Computed values

ordered CdS0.5Te0.5 (space group R3m), (11-20) facet, 4.4 Å thick film by WC -> EA 3.5 eV
Cl2H3Rb5 (space group C2/m), (100) facet, 6.2 Å thick film by GAM -> EA 1.4 eV
CCaO3-IIIb, (001) facet, 12.4 Å thick film by HISS -> EA 0.8 eV
Br2OV (space group Immm), freestanding sheet, 1-layer by HSE06+D3(BJ) (remark: doubtful: this k-mesh is coarse for a metal) -> EA 6.1 eV
RbSTl (space group C2/m), (110) facet, 8.4 Å thick film by r²SCAN -> EA 2.1 eV
Al3B5N5P3 (space group Cm), sheet, 1 layer by DFT-LDA (remark: doubtful) -> EA 4.3 eV
Pb4SnTe5 (space group I4/mmm), (001) facet, 16.0 Å thick film by r²SCAN -> EA 3.6 eV
O3PdSe, Vac_Se^× in a sheet, 40-site supercell by r²SCAN (remark: doubtful) -> EA 5.1 eV
MgPbSe3Sn (space group P3m1), (11-20) facet, 10.3 Å thick film by r²SCAN -> EA 3.7 eV
MgO6Sc2Sn, slab model of the (10-10) surface, film thickness ~9 Å, plane indexed on the ordered lattice, In replacing the outermost Sc atoms by HISS -> EA 4.4 eV
ordered Hg0.2Zn0.8Se0.4Te0.6 (space group R3m), (11-20) facet, 4.2 Å thick film by r²SCAN -> EA 3.3 eV
CdHg3ZnTe5 (space group Imm2), (100) surface, 4.5 Å film by HSE -> EA 3.4 eV